First-principles data

Crystal, Space group, Functional, Result
PtRhO2, #166, DFT (r2SCAN), volume per atom 11.9 Å^3/atom
SbTeSe3, P21/m, r2SCAN+rVV10, ⟨q_Bader⟩(Sb) 0.99 e; ⟨q_Bader⟩(Te) 0.52 e; ⟨q_Bader⟩(Se) -0.51 e
Rh5Zn2SnB2, P4/mbm, DFT (r2SCAN), occupation n_4d per Rh atom 8.4; Rh 4d-band center vs. E_F (occupied states) -3.10 eV; occupation n_3d per Zn atom 10; Zn 3d-band center vs. E_F (occupied states) -7.42 eV; occupation n_5s per Sn atom 1.2; Sn 5s-band center vs. E_F (occupied states) -9.01 eV
Ba3PuTi2O9, #164, DFT (r2SCAN), formation energy -3.37 eV per atom